Simulation summary

According to r2SCAN+rVV10, the etch step (*O)3Si(OH) + HCl(g) → (*O)2SiCl(OH) + *OH (HCl breaking the Si-O back bond) on α-quartz SiO₂(101̄0) with 7.6 vicinal silanols per 100 Å² (1.31 nm² cell) (remark: this method missed its lab check on barriers) has an activation energy from the adsorbed state of 2.11 eV, an ETS (relative to separated reactants) of 1.70 eV and a reverse barrier height of 0.71 eV.